When Al2 As1 Bi1 (11-20) [P3m1] (8.5 Å film) is calculated with DFT-PBEsol, the surface energy σ is 0.4 J/m².
We ran optB88-vdW on a nanosheet of In2 S1 Se1 [P3m1] (3 layers) (remark: doubtful) and found that its E_vac − E_CBM is 5.1 eV.
We ran PBE+D3(BJ) on a nanosheet of Mo1 S1 Se1 [P6_3mc] (2 layers) and found that its cleavage energy is 0.6 J/m².
When a neutral N vacancy (next to 3 Ga and 1 Sc) in ScGaN2 [P3m1] (36-atom cell, from the pure elements) is calculated with DFT-PBEsol, the E_f is 3.2 eV.
We ran rev-vdW-DF2 on a nanosheet of Mo1 Se1 Te3 W1 [P2_1/m] (1 layer) (remark: doubtful) and found that its CBM effective mass is 0.49 mₑ.
When a sheet of GaAlTe2 [P3m1] (1 layer) is calculated with MS2 (remark: doubtful), the valence band maximum below the vacuum level is 5.4 eV.
We ran r²SCAN+SOC on an As atom occupying a Si lattice site (3-fold site) in Ru1 Si1 W1 [P31m] (1 in 9) (remark: doubtful: the average over energy may be far from the value at the Fermi level itself, and can even change the other way) and found that its density of electronic states g(E) within roughly 0.4 eV on either side of the Fermi level is 0.786 states/eV per atom.
We ran DFT-PBE on Al6 As8 Ga1 In1 [Imm2] (remark: doubtful: it includes the strain energy of another functional's geometry) and found that its formation energy is -0.4 eV atom⁻¹.